Computed values

monoclinic Mg$_2$In$_7$(203) surface (C2/m, no. 12) was studied in r2SCAN, where its work function φ equals 4.07 eV.

orthorhombic LaMnSi$_2$(061) surface (Cmcm, no. 63) was studied in r2SCAN, where its work function φ equals 3.56 eV.

Within r2SCAN, tetragonal ordered Hf$_{0.5}$Ti$_{0.5}$Ir$_3$(112) surface (P4/mmm, no. 123) is found to have a work function φ of 4.93 eV.

Within r2SCAN, the (100) surface of Pr2Cu7Al3 (P2/m) is found to have a work function φ of 3.83 eV.

orthorhombic Ho$_2$Ni$_2$Cd$_3$(111) surface (Cmmm, no. 65) (without spin polarization) was studied in r2SCAN, where its work function φ equals 3.72 eV.

Within r2SCAN, tetragonal Hf$_2$Pt$_3$Zn(110) surface (P4mm, no. 99) is found to have a work function φ of 4.48 eV.

tetragonal Ti$_2$NbBi(111) surface (P4$_2$/mmc, no. 131) was studied in r2SCAN, where its work function φ equals 3.72 eV.

Within r2SCAN, tetragonal Nb$_3$Ga$_2$(111) surface (P4/mbm, no. 127) is found to have a work function φ of 4.26 eV.

Within r2SCAN, the (10-1) surface of WGeAs (C2/m) is found to have a work function φ of 4.72 eV.

The (001) surface of ZrTaOs (P4/nmm) was studied in r2SCAN, where its work function φ equals 4.33 eV.

Within PBEsol, tetragonal MgPd$_5$Te(113) surface (P4/mmm, no. 123) is found to have a work function φ of 4.72 eV.

Within r2SCAN, cubic VCo(110) surface (Pm-3m, no. 221) is found to have a work function φ of 4.39 eV.